formula  symmetry  method  result
Ba10SbP7  C2  PET-OMAD-S (machine-learned potential)  transverse elastic wave velocity in the polycrystal 1.738 km s⁻¹; θ$_{D}$ from elastic constants 181.2 K
Au$_{3}$PbSn$_{2}$  No. 155  HSE12  atomic volume 23.7 A^3/atom